Simulation summary

Formula & Case & Method & Remark & Thermochemical threshold energy at 0 K [eV] \\
\hline
gas-phase ion-pair formation e⁻ + YH(NEtMe)2 → Y(NEtMe)2⁺ (rearranged) + H⁻ + e⁻ & - & r2SCAN-D4//ωB97X-D3(BJ) & not checked against measurements & 7.11 \\
the gas-phase dissociative electron attachment e⁻ + La(NEtMe)2(OH) → La(NEtMe)(OH) + NEtMe⁻ & - & PBE0-D3(BJ)//ωB97X-D3(BJ) & not checked against measurements & 2.73 \\
the gas-phase ion-pair formation e⁻ + Pt(MeCp)Me2(NH2) → Pt(MeCp)Me2⁺ + NH2⁻ + e⁻ & - & ωB97M-V//ωB97X-D3(BJ) & not checked against measurements & 8.15 \\
gas-phase dissociative electron attachment e⁻ + Ge(OH)(iPr-amd) → Ge(OH)⁻ + iPr-amd & iPr-amd: N,N'-diisopropylacetamidinato & r2SCAN-D4//ωB97X-D3(BJ) & not checked against measurements & 2.86 \\
electron-impact dissociative ionization of gaseous SnCl$_{3}$(hfac) to neutral SnCl$_{3}$ and a rearranged hfac⁺ cation, with 2 electrons leaving & hfac: hexafluoroacetylacetonato & ωB97M-V//ωB97X-D3(BJ) & not checked against measurements & 13.01 \\
gas-phase C$_{2}$H$_{4}$⁺ formation via e⁻ + SnF$_{4}$(C$_{2}$H$_{4}$) → SnF$_{4}$ + C$_{2}$H$_{4}$⁺ + 2e⁻ & - & CCSD(T)//ωB97X-D3(BJ) & not checked against measurements & 10.77 \\
ion-pair production in the gas phase (e + Ru(PF$_{3}$)$_{5}$ → Ru(PF$_{3}$)$_{4}$⁺ + PF$_{3}$⁻ + e) & - & r2SCAN-D4//ωB97X-D3(BJ) & not checked against measurements; the double hybrid and the other functionals disagree & 9.58 \\
gas-phase dissociative electron attachment e⁻ + BMe2(dmp) → BMe(dmp) + CH3⁻ & dmp: 3-dimethylaminopropyl & ωB97M-V//ωB97X-D3(BJ) & not checked against measurements & 4.09 \\